Calculated properties

r2SCAN run on CuAu3In5Sn3 intermetallic (Cm, monoclinic) finished: density = 9.337 g/cm3, mean NN distance = 2.786 Å, a = 9.273 Å, unit-cell edge length b = 9.266 Å, c-axis lattice parameter = 8.030 Å, angle between the a and c axes of the conventional cell = 125.2 deg
LDA run on Mo3S5Te, 2D sheet (remark: doubtful) finished: IP = 5.37 eV
HSE06 run on LaPdBi2 intermetallic (P4/nmm, tetragonal), (101) surface plane, t_film = 8.4 Å finished: work function φ = 4.24 eV
HSE06 run on AgHg2I5 (silver mercury iodide) (P1, triclinic) finished: theoretical largest gap near EF = 2.373 eV, theoretical energy gap between occupied and unoccupied states = 2.373 eV
r2SCAN run on BaLa2FeS5 (barium lanthanum iron sulfide) (I4/mcm, tetragonal), Al substituting for Fe, on 1 of 4 sublattice sites finished: a = 7.999 Å, c-axis lattice parameter = 13.59 Å, average distance from the dopant site to its 4 nearest neighbors = 2.216 Å, relative change in volume per atom = 0.248 %
PBEsol run on YGe2TaO8 (I-4m2, tetragonal), S substituting for O (site 1 of 2), S doping level: 12.5% finished: strong-absorption edge at α = 10 × 10⁴ cm⁻¹ = 2.833 eV, reflectance at 589 nm = 18.57 %, real part of the complex refractive index at 589 nm = 2.514, k (589 nm) = 0.000, real part of the complex refractive index at 193 nm = 2.273, k (193 nm) = 1.108
r2SCAN run on AgCl (silver chloride) (R3m, rhombohedral), (11-20) surface plane, t_film = 8.4 Å finished: theoretical lowest direct bandgap = 2.211 eV [measured: bulk AgCl (Fm-3m): smallest direct gap = 5.15 eV]
HSE06 run on SrNiTeO6 (P312, trigonal) finished: theoretical lowest direct bandgap = 3.335 eV
PBEsol run on ordered CuIn1.5Ga0.5 (P-4m2, tetragonal), Ag substituting for In (site 2 of 3), on 1 of 12 sublattice sites (remark: doubtful) finished: energy of substitution = 0.21 eV
HSE06 run on ordered Zr0.5Ti2.5Co2Si3 (Amm2, orthorhombic) finished: average volume per atom = 13.6 Å³/atom
PBEsol run on YZrN2 (P4/mmm) (remark: without LO-TO splitting) finished: maximum zone-center phonon frequency (no LO-TO splitting) = 527 1/cm
HSE06 run on Cs2GeF2Br3Cl (Fmm2, orthorhombic) (remark: doubtful: the cell and its end members may not have kept one structure) finished: mixing enthalpy with respect to I4/mmm Cs2GeF2Cl4 and I4/mmm Cs2GeF2Br4 = 1.904 meV atom⁻¹
PBEsol run on HfRuPdGa intermetallic (I-4m2, tetragonal) finished: DOS within ~0.4 eV of EF = 0.309 states/eV per atom
r2SCAN run on (100)-oriented Sn5Se5S surface (C2/m, monoclinic), t_film = 18.3 Å finished: work function φ = 5.19 eV
PBEsol run on In2Al2N3P (Pm, monoclinic), neutral P vacancy (next to 2 Al and 2 In), supercell of 32 atoms finished: DOS within ~0.4 eV of EF = 0.120 states/eV per atom
r²SCAN+rVV10 run on ordered Mg0.4Zn0.6S0.8Te0.2 (R3m, rhombohedral) finished: CBM effective mass = 0.20 m0
r2SCAN run on Sc3Co2Ga (P4/mmm), Mn substituting for Co, 1 in 8 finished: DOS within ~0.4 eV of EF = 0.509 states/eV per atom, electron spin polarization in an energy window around EF = 2.34 %, maximum site-projected spin moment = 3.437 μB
HSE06 run on La2YScO6 (P21/c), (010) surface, 8.9 Å film finished: IP = 6.29 eV
LAK run on PtSe (P42/m), neutral Ne interstitial, 32-atom cell finished: theoretical largest gap near EF = 0.355 eV, theoretical energy gap between occupied and unoccupied states = 0.355 eV
HISS run on NiTeO (P4/nmm, tetragonal), Al substituting for Ni, on 1 of 8 sublattice sites finished: DOS within ~0.4 eV of EF = 0.116 states/eV per atom, electron spin polarization in an energy window around EF = -3.15 %, maximum site-projected spin moment = 1.744 μB
r2SCAN run on Mg2Y2Cu intermetallic (C2/c, monoclinic), neutral Mg vacancy, supercell of 30 atoms finished: mean radial shift ⟨Δr⟩ of the defect's first neighbours (negative if inward) = -0.040 Å, largest displacement of a host atom = 0.419 Å
r2SCAN run on MnZnGa2 intermetallic (P4/mmm, tetragonal), Fe substituting for Mn, on 1 of 8 sublattice sites (remark: doubtful: it includes the strain energy of another functional's geometry) finished: energy of substitution = 0.71 eV
r2SCAN run on AuAlS2 (gold aluminum sulfide) (R-3m, rhombohedral) finished: CBM effective mass = 0.32 m0
PBEsol+DMFT run on Mn2PtNi5 intermetallic (Pbam, orthorhombic) finished: largest long-lived d-shell local moment in the paramagnetic state = 3.554 μB, max. instantaneous d moment = 3.714 μB
r2SCAN run on (100)-oriented beta-MoGe2 surface (I4/mmm, tetragonal), t_film = 4.9 Å finished: E_surf = 1.81 J m⁻²
r2SCAN run on MnFe4PdNi4 (P4mm), Pt substituting for Fe (site 2 of 4), 12.5% Pt finished: DOS within ~0.4 eV of EF = 0.639 states/eV per atom, electron spin polarization in an energy window around EF = -55.28 %, net spin magnetic moment per cell = 35.7 μB, maximum site-projected spin moment = 3.877 μB
r2SCAN run on BaIr2 (P4332) finished: DOS within ~0.4 eV of EF = 0.596 states/eV per atom
PBEsol run on Y4ScSe4 (yttrium scandium selenide) (I4/m, tetragonal), (110) surface plane, t_film = 12.3 Å finished: work function φ = 3.12 eV
r2SCAN run on FeIrGa intermetallic (P-62m, hexagonal), neutral O in an interstitial position, 27-atom supercell, elemental reference states finished: formation energy = -0.22 eV
HSE06 run on MgHg2S3 (magnesium mercury sulfide) (Cmc2_1, orthorhombic) finished: theoretical band gap = 1.73 eV
HSE06 run on TiVWMn (F-43m) finished: DOS within ~0.4 eV of EF = 0.951 states/eV per atom
r2SCAN run on Ag3InGa3 (P63/mmc) finished: average volume per atom = 19.6 Å³/atom